Calculations on one impact of a neutral 25 eV He atom on pristine tungsten (100) surface (0° incidence along the surface normal, b = 1.86 Å and b = 1.91 Å for two top-layer W atoms, T<sub>s</sub> = 0 K) with r²SCAN molecular dynamics (remark: one trajectory, not a mean) yield a final kinetic energy of the remaining atoms after 281 fs of 7.29 eV, a change in potential energy ΔU at the end of the trajectory, t = 281 fs of 14.72 eV and a total energy absorbed by the damping that represents the bulk at the final time of 281 fs of 3.20 eV.
Calculations on Ru(CO)<sub>3</sub>* → Ru(CO)<sub>2</sub>* + CO* on Al/Ru-terminated RuAl(110) with RPBE//rev-vdW-DF2 yield a barrier height from the adsorbed reactant to the transition state of 0.07 eV.
With PBEsol ΔSCF on HSE06 geometries, we obtain for a Hf atom (bonded to 5 O at 1.98 to 2.26 Å and 1 Hf at 3.23 Å; 1.8 Å from the defect's centre; 1.6 Å into the monoclinic HfO2 from the interface) at an O vacancy (charge 0; 0.8 Å into the monoclinic HfO2 from the interface) in a stack of monoclinic HfO<sub>2</sub>(001) film on an amorphous SiO<sub>2</sub> substrate (remark: atoms' shifts narrowly missed their lab check; one small model of the interface; the frozen core made Hf's shifts 21% too large in test molecules) a shift in the hafnium 4f binding energy from its average in the interior of the monoclinic HfO<sub>2</sub> in the structure without the defect of -0.29 eV, a frozen-orbital (initial-state) contribution to the Hf 4f BE shift relative to the mean line of the defect-free monoclinic HfO<sub>2</sub> interior of -0.17 eV and a final-state component of the Hf 4f CLS vs. the mean line in the interior of pristine m-HfO<sub>2</sub> of -0.12 eV.
Calculations on an O atom (bonded to 2 Si at 1.61 to 1.64 Å with an angle of 145°; 3.5 Å from the defect's centre; 1.0 Å into the amorphous SiO2 from the Si0.75Ge0.25/SiO2 interface at the channel's upper face) at an O vacancy with added H and OH (charge 0; 0.2 Å into the amorphous SiO2 from the Si0.75Ge0.25/SiO2 interface at the channel's upper face) in a stack of HfO2/SiO2 on Si0.75Ge0.25(001) strained to Si with HSE (remark: one small model of the interface; the alloy is an ordered stand-in) yield a q_O (IAO, ground state) of -0.90 e.
With HSE06-D3(BJ)//r²SCAN+rVV10, we obtain for the reaction O-H* + SiH(NMe2)3 → O-SiH(NMe2)2* + HNMe2 (first ligand exchange) on hydroxylated monoclinic HfO<sub>2</sub> (001) with a bridging OH density of 7.6 nm⁻² (computational cell spanning 1.06 nm^2) a position of the reacted slab's lowest empty electronic state relative to E<sub>vac</sub> after release of any product gas of -1.20 eV.
With HSE06 ΔSCF on r²SCAN+rVV10 geometries, we obtain for an N atom (in C6H17N3Zr; bonded to 2 C and Zr; accepting an H bond from O) of the adsorbed product of the step O-Zr(NMe2)3* + O → O-Zr(NMe2)2(NMeCH2)* + OH (earlier: Zr(NMe2)4 binds at O-H and loses NMe2 as HNMe2) on α-cristobalite SiO2(101) with 4.9 single silanols per nm² (coverage 0.61 per nm²) (remark: not checked against measurements; the product may have lower forms) a change in N 1s binding energy from that of N bonded to 2 C and Zr in tetrakis(dimethylamino)zirconium vapour of 0.86 eV.
With LAK on r²SCAN geometries, we obtain for an O atom (bonded to 2 Ga and 2 Zn; 3.19 Å from the defect) at interstitial H (charge -1; as a hydroxyl; nearest metals Zn at 2.2 Å, Zn at 2.4 Å, Zn at 2.4 Å, Zn at 2.4 Å and Zn at 2.7 Å) in amorphous Ga-Zn oxide (Ga:Zn = 1:2) (remark: such values missed their lab check; a learned potential made the glass; metals trap two of the electrons, and in HSE06 such forms are almost never as stable as charge +1; includes a lasting rearrangement of the glass; the sign means little, as η is near 1) a C_Q(¹⁷O) of -3.24 MHz.
Calculations on As_Ga at the Ga core of the Lomer edge dislocation in gallium monoarsenide (GaAs) (F-43m, cubic) (Burgers vector 1/2⟨110⟩, line along ⟨110⟩, glide plane (001), core structure: 5/7 ring, one defect per 16.0 Å of line) with r²SCAN (remark: this method missed its lab check in Si; the clean dislocation would itself be charged; includes the potential of a charged line, which depends on the cell; the crystal between the cell's cores is strongly sheared) yield a binding energy to the dislocation, positive if they attract, Fermi level 47% of the way up the gap, charge +2 at the core and +1 in the bulk of 1.86 eV.
With r²SCAN, we obtain for an O atom (bonded to 2 In and 1 Ga; 2.90 Å from the defect) at an O vacancy holding two H (charge 0; as two H on metals; the missing O was bonded to 1 In and 2 Ga; nearest metals Ga at 2.1 Å, In at 2.1 Å, Ga at 2.4 Å, Ga at 3.2 Å and In at 3.7 Å) in non-crystalline In–Ga–Zn oxide with [In]:[Ga]:[Zn] = 3:2:1 (remark: not checked against measurements; a learned potential made the glass; with the core hole its sign may differ) an O 1s XPS binding energy shift (initial-state approximation) referenced to the mean of all O sites in the defect-free film of -0.25 eV and an initial-state O 1s core-level shift (CLS) from the same atom's binding energy in the pristine structure of 0.02 eV.
Calculations on adsorbed HCO → adsorbed CH + adsorbed O on η2-CuAl(001) with Al/Cu termination, lattice axes labelled so that b < c < a with RPBE//rev-vdW-DF2 yield a barrier height from the adsorbed reactant to the transition state of 0.78 eV.
Calculations on polar orthorhombic (Pca21) HfO2 with Gd on 6.25% of the cation sites and compensating vacancies on 1.56% of the O sites ((001) film at -2% biaxial strain, one quasi-random Hf30Gd2O63 cell, uniform polarization reversal with the polar and spacer layers swapping roles) with GGA-PBEsol (remark: not checked against measurements) yield a ΔE<sub>sw</sub> (switching barrier) of 64.7 meV per formula unit, an energy of the switched state relative to the initial state, with the dopant sites unchanged of 24.7 meV per formula unit and a c-axis spontaneous polarization, half the polarization change on switching of 55.3 μC cm⁻².
Calculations on the P self-interstitial (P<sub>i</sub>) in indium monophosphide (InP) (spin-polarized, total moment 0 μB at charge state +3 and 1 μB at charge state +2) with HISS (remark: one charge is never the lowest (negative U); this method missed its lab check) yield a trap level E<sub>t</sub> − E<sub>v</sub> (+3/+2) of 0.32 eV and a trap depth E<sub>c</sub> − E<sub>t</sub> (+3/+2) of 1.41 eV.
Calculations on Y2O3 (Ia-3) (bixbyite-type structure, in tension along [110], other stresses relaxed) with HSE06 on r²SCAN geometries (remark: on a coarse k-mesh that may miss the band edges) yield a band-gap energy at the highest point of the r2SCAN stress–strain curve of 4.91 eV.
Calculations on sulfur trapped by the platinum vacancy in platinum dialuminide (PtAl<sub>2</sub>) (Fm-3m, cubic) (S coordination: 8 Al, incl. E<sub>f</sub>(V_Pt) vs. elemental Pt, S source: S<sub>2</sub> gas) with RPBE on rescaled r²SCAN geometries (remark: not checked against measurements) yield a heat of solution without zero-point correction of 0.90 eV and an energy of solution corrected for zero-point vibrations using r2SCAN frequencies of 0.90 eV.
Calculations on the Pd adatom on Si-terminated MnP-type PdSi(100) (ideal cut) with RPBE (remark: the same calculation in r2SCAN missed its lab check on pure metals' adatoms; its lowest form is Pd on Si's site plus Si adatom; a lower form of the defect may exist; may not be converged with the cell's size; another, rearranged cut of this plane is lower; this ideal face wouldn't be stable in equilibrium) yield an E<sub>m∥</sub>, migration barrier in the [010] direction of 0.43 eV, an activation energy Q for [010] diffusion, formation plus migration, at exact stoichiometry and 300 °C of 0.76 eV and an E<sub>TS</sub> − E(lowest metastable state) on the migration path along [010] of 0.26 eV.
Calculations on potassium impurity atoms dissolved in tantalum(III) nitride (TaN) (P-6m2, hexagonal) (Δμ<sub>i</sub> ≤ 0 and vacancy E<sub>f</sub> ≥ 0 as the only bounds on the rich limits, no limits from other compounds) with RPBE on r²SCAN geometries (remark: the same calculation in r2SCAN missed its lab check; a structure wasn't relaxed in its final electronic state; this route is in doubt) yield an activation energy for Ta-vacancy-mediated diffusion at equilibrium under Ta-rich conditions, referenced to the most stable site of 5.75 eV and an activation energy for Ta-vacancy-mediated diffusion at equilibrium under N-rich conditions, referenced to the most stable site of 3.86 eV.